Within transition-state theory on rev-vdW-DF2//r2SCAN+rVV10 (no better than guessing on published processes), the initial uptake of tricarbonyl(trimethylenemethane)ruthenium after the inhibitor pyridine (100 Pa; a layer with a one-molecule gap in each cell wherever it stays) on clean (001) surface of C54-phase TiSi2 compared with an amorphous SiO2 surface bearing 4.1 OH/nm² (P_prec = 10 Pa) (remark: this method missed its lab check on sticking probabilities; first steps on ideal surfaces, not a film's selectivity; one patch of a glass that a learned potential made; the limits are for a further step that takes 1 s or no time; the reference surface relaxed to a lower form; the slab has a lower form; this approach missed its lab check on selectivity; uptake on TiSi2(001) is rough) is found to have a lower limit of log10 of the uptake rate on TiSi2(001) over that on SiO2 at 250 °C of -9.6, a lower limit of log10 of the uptake rate on TiSi2(001) over that on SiO2 at 350 °C of -8.1, an upper bound of the log10 uptake-rate ratio of TiSi2(001) to SiO2 at 250 °C of -7.2 and an upper bound of the log10 uptake-rate ratio of TiSi2(001) to SiO2 at 350 °C of -4.1.